Computed values

Compound & Case & Functional & Remark & Quadrupole coupling C_Q of ¹⁷O [MHz] \\
\hline
non-crystalline InGaZnO$_{4}$ & O atom (bonded to 2 Ga and 1 Zn; 3.65 Å from the defect) at an O vacancy (charge +2; the missing O was bonded to 2 Ga and 1 Zn; nearest metals Zn at 1.9 Å, Ga at 2.1 Å, Ga at 2.7 Å, In at 3.6 Å and Ga at 3.8 Å) & HSE06 on r2SCAN geometries & such values missed their lab check; a learned potential made the glass; includes a lasting rearrangement of the glass & 5.22 \\